First-principles data

We ran revTPSS on Ta3AlSi2C5 (Cm) (remark: doubtful: it includes the strain energy of another functional's geometry) and found that its energy of mixing from Ta3Si3C5 and Ta3Al3C5 in the Cm structure is 64.94 meV/atom.